With r²SCAN+D3(BJ), we obtain for HfZrS3Te (Cm) a cell volume per atom of 25.2 Å^3/atom.